Calculations on a N atom occupying an O lattice site in sapphire (aluminum(III) oxide) (most stable geometry for each charge state) with r²SCAN (remark: not checked against measurements) yield a V_rel (q = 0) of 2.3 Å³.

With r²SCAN, we obtain for an O interstitial defect in iridium monosilicide (Pnma) (a further low-energy site, O surrounded by 2 Si and 1 Ir, offset 1.39 Å from the closest undisplaced Si position) (remark: rough, from a coarse k-mesh) a relaxation volume of 9.7 Å³.

Calculations on C on O's site in hexagonal La2O3 (P-3m1) (in its lowest form at each charge) with r²SCAN (remark: not checked against measurements) yield a relaxation volume of the defect with charge -1, electron chemical potential at the VBM of 8.6 Å³ and a relaxation volume in charge state -1 with the Fermi level at the conduction band minimum of 8.3 Å³.

With r²SCAN, we obtain for B on Al's site next to Mg on Al's site in wurtzite AlN (P63mc) (in its lowest form at each charge) (remark: not checked against measurements) a V_rel (q = 0) of 0.4 Å³, a strain derivative of the formation energy in charge state 0 under tensile biaxial strain in the (001) plane of -44 meV/%, a lowest slope of formation energy vs. tensile strain among defect orientations, uniaxial stress along [100], charge 0 of -46 meV/% and a highest slope of formation energy vs. tensile strain among defect orientations, uniaxial stress along [100], charge 0 of 44 meV/%.

With RPBE, we obtain for interstitial C in rock-salt ZrN (Fm-3m) (in the lowest form on its migration path) (remark: not checked against measurements) a relaxation volume of 11.7 Å³.

Calculations on a defect pair of a C atom occupying an O lattice site and a N atom occupying an O lattice site in monoclinic gallium sesquioxide (most stable geometry for each charge state) with HSE06 (remark: not checked against measurements) yield a relaxation volume of the defect with charge +1, electron chemical potential at the VBM of 6.3 Å³, a relaxation volume in charge state +1 with the Fermi level at the conduction band minimum of 13.7 Å³, a ∂E^f/∂ε_biax, (001) plane, tensile ε > 0, q = +1, EF = VBM of -55 meV/% and a ∂E_form/∂ε for [100] uniaxial loading with free lateral relaxation, tensile strain positive, charge +1, Fermi energy at the VBM of 50 meV/%.

Calculations on a substitutional Ni dopant in elemental silicon-I (most stable geometry for each charge state) with HSE06 (remark: the spin is unsure) yield a V_rel (q = 0) of -8.4 Å³, a biaxial strain coefficient of the defect formation energy ((001) plane, tensile positive), lowest value over all orientations, charge state 0 of -20 meV/%, a max. slope of formation energy vs. (001) biaxial tensile strain across orientational variants of the defect, charge 0 of 226 meV/%, a lowest slope of formation energy vs. tensile strain among defect orientations, uniaxial stress along [110], charge 0 of -47 meV/% and a highest slope of formation energy vs. tensile strain among defect orientations, uniaxial stress along [110], charge 0 of 105 meV/%.

With r²SCAN, we obtain for off-center F on Ni's site in Ni2Si (Pnma) (the 4c Ni site whose nearest neighbor is Si at 2.29 Å) a relaxation volume in a 192-site supercell of 4.3 Å³, a distance from the point-defect atom to the closest silicon atom of 1.69 Å, a displacement of the F defect atom from its site center of 0.70 Å and a Bader net charge of the fluorine atom forming the defect of -0.93 e.

With HSE06, we obtain for an Al atom occupying a Ga lattice site in indium gallium zinc oxide (P2/m) (ordered-cation model, ground-state structure for each q) (remark: not checked against measurements) a V_rel (q = 0) of -3.6 Å³, a strain derivative of the formation energy in charge state 0 under tensile biaxial strain in the (001) plane of 20 meV/% and a dE_f/dε (uniaxial stress ∥ [100], tensile ε > 0, q = 0) of 5 meV/%.

Calculations on a Pd atom occupying an In lattice site in c-diindium trioxide (most stable geometry for each charge state) with HSE06 (remark: not checked against measurements) yield a V_rel (q = 0) of -3.7 Å³.

Calculations on a Zn atom occupying a Cu lattice site in theta-copper dialuminide (I4/mcm) with r²SCAN (remark: not checked against measurements) yield a relaxation volume of 4.2 Å³, a biaxial strain coefficient of the formation energy, (001) plane, tensile strain positive of -34 meV/% and a formation energy change per unit tensile strain under [100] uniaxial stress of -11 meV/%.

Calculations on a Si-vacancy complex in cubic diamond (carbon) (most stable geometry for each charge state) with r²SCAN yield a relaxation volume of the defect with charge -1, electron chemical potential at the VBM of 3.1 Å³, a relaxation volume in charge state -1 with the Fermi level at the conduction band minimum of 2.2 Å³, a (dE_f/dε_∥)_min over orientations, (001) biaxial strain, tension positive, q = -1, EF = E_VBM of -195 meV/%, a (dE_f/dε_∥)_max over orientations, (001) biaxial strain, tension positive, q = -1, EF = E_VBM of -133 meV/%, a strain derivative of the defect formation energy for uniaxial stress along [110] (tensile strain positive), charge state -1, EF at the VBM, minimum over defect orientations of -263 meV/% and a strain coefficient of the formation energy (tension positive) for uniaxial loading along [110] with free lateral relaxation, most positive over orientations, charge -1, Fermi level at EV of 82 meV/%.

Calculations on a defect pair of a Mg atom occupying a Zr lattice site and the O vacancy in monoclinic zirconium(IV) oxide (most stable geometry for each charge state) with HSE06 (remark: not checked against measurements) yield a V_rel (q = 0) of -2.0 Å³, a strain derivative of the formation energy in charge state 0 under tensile biaxial strain in the (001) plane of 48 meV/% and a dE_f/dε (uniaxial stress ∥ [100], tensile ε > 0, q = 0) of -13 meV/%.

With RPBE, we obtain for an Al-vacancy complex in fcc copper (lowest-energy state along the hop path) (remark: a rival form or path lies close; the same calculation in PBEsol missed its lab check) a relaxation volume of -2.0 Å³.

With PBEsol, we obtain for Hf on Mo's site in α-MoSi2 (I4/mmm) (remark: not checked against measurements) a relaxation volume of 6.6 Å³, a biaxial strain coefficient of the formation energy, (001) plane, tensile strain positive of -87 meV/% and a formation energy change per unit tensile strain under [100] uniaxial stress of -32 meV/%.

With DD-r2SCAN, we obtain for a defect pair of a substitutional As dopant and a substitutional P dopant in diamond-cubic germanium (Fd-3m) (most stable geometry for each charge state) (remark: the pair may not be bound) a relaxation volume of the defect with charge +2, electron chemical potential at the VBM of 1.3 Å³, a relaxation volume in charge state +2 with the Fermi level at the conduction band minimum of 16.8 Å³, a ∂E^f/∂ε_biax, (001) plane, tensile ε > 0, q = +2, EF = VBM of -8 meV/% and a ∂E_form/∂ε for [110] uniaxial loading with free lateral relaxation, tensile strain positive, charge +2, Fermi energy at the VBM of -4 meV/%.

Calculations on a Cu-vacancy complex in α-elemental tantalum (lowest-energy state along the hop path) with r²SCAN (remark: the same calculation in PBEsol missed its lab check) yield a relaxation volume of -14.3 Å³.

With r²SCAN, we obtain for a single vacancy in molybdenum (Im-3m) (lowest-energy state along the hop path) (remark: the same calculation in PBEsol missed its lab check) a relaxation volume of -5.5 Å³.

Calculations on a defect pair of an Al atom occupying a Zr lattice site and a N atom occupying an O lattice site in hafnium zirconate (Pc) (alloy with ordered site occupancies, energetically preferred defect structure taken separately for each charge) with HSE06 (remark: not checked against measurements) yield a relaxation volume of the defect with charge +3, electron chemical potential at the VBM of 2.2 Å³ and a relaxation volume in charge state +3 with the Fermi level at the conduction band minimum of 7.4 Å³.

Calculations on a Pd interstitial defect in α-quartz silicon(IV) oxide (lowest-energy state along the hop path) with PBEsol (remark: a rival form or path lies close; not checked against measurements) yield a V_rel (q = 0) of 14.0 Å³.

With PBEsol, we obtain for interstitial Ti in monoclinic HfO2 (P21/c) (in the lowest form on its migration path) (remark: not checked against measurements) a relaxation volume of the defect with charge +2, electron chemical potential at the VBM of 4.9 Å³ and a relaxation volume in charge state +2 with the Fermi level at the conduction band minimum of 7.9 Å³.

Calculations on a Si atom occupying an Y lattice site in cubic yttrium sesquioxide (most stable geometry for each charge state) with DD-r2SCAN (remark: not checked against measurements) yield a relaxation volume of the defect with charge +1, electron chemical potential at the VBM of -12.5 Å³, a relaxation volume in charge state +1 with the Fermi level at the conduction band minimum of -7.9 Å³, a (dE_f/dε_∥)_min over orientations, (001) biaxial strain, tension positive, q = +1, EF = E_VBM of 81 meV/%, a (dE_f/dε_∥)_max over orientations, (001) biaxial strain, tension positive, q = +1, EF = E_VBM of 145 meV/%, a strain derivative of the defect formation energy for uniaxial stress along [110] (tensile strain positive), charge state +1, EF at the VBM, minimum over defect orientations of 4 meV/% and a strain coefficient of the formation energy (tension positive) for uniaxial loading along [110] with free lateral relaxation, most positive over orientations, charge +1, Fermi level at EV of 59 meV/%.

Calculations on a Na interstitial defect in cubic scandium sesquioxide (Ia-3) (lowest-energy state along the hop path) with PBEsol (remark: not checked against measurements) yield a relaxation volume of the defect with charge +1, electron chemical potential at the VBM of 7.5 Å³ and a relaxation volume in charge state +1 with the Fermi level at the conduction band minimum of 8.5 Å³.

With r²SCAN, we obtain for a defect pair of a P atom occupying a Ge lattice site and the Si vacancy in zinc-blende SiGe (alloy with ordered site occupancies, energetically preferred defect structure taken separately for each charge) (remark: not checked against measurements) a relaxation volume of the defect with charge +1, electron chemical potential at the VBM of -13.6 Å³, a relaxation volume in charge state +1 with the Fermi level at the conduction band minimum of -16.4 Å³, a (dE_f/dε_∥)_min over orientations, (001) biaxial strain, tension positive, q = +1, EF = E_VBM of 93 meV/%, a (dE_f/dε_∥)_max over orientations, (001) biaxial strain, tension positive, q = +1, EF = E_VBM of 93 meV/%, a strain derivative of the defect formation energy for uniaxial stress along [110] (tensile strain positive), charge state +1, EF at the VBM, minimum over defect orientations of -20 meV/% and a strain coefficient of the formation energy (tension positive) for uniaxial loading along [110] with free lateral relaxation, most positive over orientations, charge +1, Fermi level at EV of 110 meV/%.

With r²SCAN, we obtain for Pd on Ru's site in Ru (P63/mmc) a relaxation volume in a 216-site supercell of 1.2 Å³, a distance from the point-defect atom to the closest ruthenium atom of 2.67 Å and a Bader net charge of the palladium atom forming the defect of -0.28 e.

With r²SCAN, we obtain for a Zn atom occupying a Co lattice site in cobalt disilicide (Fm-3m) a relaxation volume in a 192-site supercell of 7.2 Å³, a distance from the point-defect atom to the closest silicon atom of 2.44 Å and a Bader net charge of the zinc atom forming the defect of -0.50 e.

With r²SCAN, we obtain for interstitial Na in 3C-SiC (F-43m) (in the lowest form on its migration path) (remark: not checked against measurements) a relaxation volume of the defect with charge +1, electron chemical potential at the VBM of 14.7 Å³ and a relaxation volume in charge state +1 with the Fermi level at the conduction band minimum of 14.2 Å³.

With r2SCAN (VASP), we obtain for arsenic replacing gallium at the intrinsic stacking fault on the (111) plane in gallium monoarsenide (F-43m) (charge state 0) a relaxation volume far from the fault of 11.2 Å³.

With r²SCAN, we obtain for an O interstitial defect in titanium monosilicide (Pnma) a relaxation volume in a 192-site supercell of 10.5 Å³, a distance from the point-defect atom to the closest silicon atom of 1.69 Å and a Bader net charge of the oxygen atom forming the defect of -1.58 e.

With r²SCAN, we obtain for the V_Ni–He complex in nickel monosilicide (Pnma) (He coordinated by 6 Si and 4 Ni) (remark: rough, from a coarse k-mesh) a relaxation volume of 1.4 Å³.

Calculations on a Cu interstitial defect in cubic boron nitride (lowest-energy state along the hop path) with HSE06 (remark: not checked against measurements) yield a relaxation volume of the defect with charge +1, electron chemical potential at the VBM of 16.3 Å³ and a relaxation volume in charge state +1 with the Fermi level at the conduction band minimum of 16.8 Å³.

With PBEsol, we obtain for a substitutional Mg dopant in fcc iridium (remark: this method missed its lab check) a relaxation volume of 0.7 Å³, a biaxial strain coefficient of the formation energy, (111) plane, tensile strain positive of -25 meV/% and a formation energy change per unit tensile strain under [100] uniaxial stress of -7 meV/%.